r2SCAN+U predicts that Cr2(PO4)(P2O7) [C2/c] (at 300 K) has a lattice contribution to the thermal conductivity parallel to a of 5.1 W/m·K, a b-axis lattice thermal conductivity of 4.6 W/m·K and a κL along c of 6.6 W/m·K. r2SCAN+rVV10 and r2SCAN predicts that Cu2Al2Te3Se [C2] has a 11 component of the elastic stiffness tensor in Voigt notation of 101 GPa, a 12 component of the elastic stiffness tensor in Voigt notation of 50.1 GPa, a 13 component of the elastic stiffness tensor in Voigt notation of 38.0 GPa, a 22 component of the elastic stiffness tensor in Voigt notation of 84.7 GPa, a 23 component of the elastic stiffness tensor in Voigt notation of 50.0 GPa and a 33 component of the elastic stiffness tensor in Voigt notation of 98.3 GPa. r²SCAN gives triclinic Mn4Al11 an rms displacement of Mn along the a axis at 298 K of 0.066 Å, an rms displacement of Mn along the b axis at 298 K of 0.063 Å, a square root of the c-axis mean-square displacement (MSD) of Mn at 298 K of 0.067 Å, an rms displacement of Al along the a axis at 298 K of 0.084 Å, an rms displacement of Al along the b axis at 298 K of 0.082 Å and a square root of the c-axis mean-square displacement (MSD) of Al at 298 K of 0.085 Å. r²SCAN predicts that YZn3P3 [No. 194] has a centre of the most intense infrared absorption band of 253 cm^-1, an intensity of the strongest IR band of 2392 km/mol, a total integrated IR intensity of 4259 km/mol and a highest longitudinal-optic (LO) polar mode frequency of 372 cm^-1. HSE06+SOC predicts that hole carriers in Ba3Sc2F12 [No. 127] (remark: The holes are so heavy that they may hop rather than move in bands, which the calculation assumes) has a Seebeck coefficient (1e+18 cm⁻³ doping, 300 K) of 694 μV K⁻¹, a Seebeck coefficient (1e+19 cm⁻³ doping, 300 K) of 496 μV K⁻¹, a Seebeck coefficient (1e+20 cm⁻³ doping, 300 K) of 302 μV K⁻¹ and a Seebeck coefficient (1e+21 cm⁻³ doping, 300 K) of 132 μV K⁻¹. r2SCAN+rVV10 and r2SCAN predicts that AsPO4 [Pnma] has a wavenumber of the most intense Raman band of 580 cm^-1, a percent of the area under the Raman spectrum due to the strongest band of 19, a scattering efficiency of the most intense Raman band of 120 ×10⁻⁹ per cm per sr, a Raman efficiency summed over all modes of 640 ×10⁻⁹ per cm per sr and an average electronic dielectric constant of 3.24. r²SCAN gives cubic La2O3 (at 600 K) a median phonon MFP for thermal transport of 44 nm, a median vg (heat carriers) of 2.5 km s⁻¹ and a median heat-carrier lifetime of 13 ps. r2SCAN+rVV10 gives Sr3CaS4 [No. 123] a shortest Ca–S bond length of 2.89 Å and a shortest Sr–S bond length of 2.92 Å. r2SCAN+U and HSE06 gives BaMnSnF6 [No. 143] a 11 component of the elastic stiffness tensor in Voigt notation of 88.8 GPa, a 12 component of the elastic stiffness tensor in Voigt notation of 42.9 GPa, a 13 component of the elastic stiffness tensor in Voigt notation of 34.8 GPa, a 33 component of the elastic stiffness tensor in Voigt notation of 61.7 GPa, a 44 component of the elastic stiffness tensor in Voigt notation of 25.2 GPa and a 14 component of the elastic stiffness tensor in Voigt notation of 1.7 GPa. r2SCAN+U predicts that La2Mo2O7 [No. 88] has a root-mean-square displacement of La along one axis at 0 K of 0.035 Å, a root-mean-square displacement of Mo along one axis at 0 K of 0.031 Å and a root-mean-square displacement of O along one axis at 0 K of 0.056 Å. r2SCAN+rVV10 predicts that Na3SmBr6 [R-3] (at 300 K) has a grain-interior phonon thermal conductivity parallel to a at 100 nm grain size of 0.45 W/m·K, an intragrain lattice thermal conductivity along b for a grain size of 100 nm of 0.45 W/m·K and a κL ∥ c (within one 100 nm grain) of 0.68 W/m·K. r2SCAN+U and HSE06 predicts that Sr3ZrV2O9 [No. 5] has a maximum squared thickness-shear coupling factor of 8.0 %, a max. e31,f (clamped film) of 1.94 C/m² and a max. energy harvesting FoM of 6.3 GPa. r2SCAN+SOC gives conduction-band electrons in Cd2SnGeP4 [No. 82] a highest power factor normalised by the relaxation time at 300 K with a Seebeck coefficient of magnitude no less than 100 microvolts per K of 1.1 ×10¹⁰ W/(m K² s). r2SCAN+U predicts that FeAlTeO6 [No. 163] has a Fe-projected mean phonon frequency of 223 cm^-1, an Al-projected mean phonon frequency of 425 cm^-1, a Te-projected mean phonon frequency of 264 cm^-1 and an O-projected mean phonon frequency of 498 cm^-1. r2SCAN+SOC predicts that hole carriers in Bi2MgO4 [No. 12] has a Seebeck coefficient (1e+18 cm⁻³ doping, 300 K) of 634 μV K⁻¹, a Seebeck coefficient (1e+19 cm⁻³ doping, 300 K) of 436 μV K⁻¹, a Seebeck coefficient (1e+20 cm⁻³ doping, 300 K) of 243 μV K⁻¹ and a Seebeck coefficient (1e+21 cm⁻³ doping, 300 K) of 89 μV K⁻¹. r²SCAN gives MgIrF6 [No. 148] a frequency of the highest phonon mode of 664 cm^-1, a highest LO phonon frequency at Γ of 664 cm^-1, an average phonon frequency of 303 cm^-1, a TD derived from the average phonon frequency of 581 K, a width of the widest forbidden frequency range between phonon bands of 21 cm^-1 and a zero-point energy (ZPE) of 56.3 meV atom⁻¹.